According to r²SCAN, tetragonal strontium magnesium silicide (SrMg$_2$Si$_2$) (I4/mmm) has a magnetic moment of 0.00 μ_B/atom.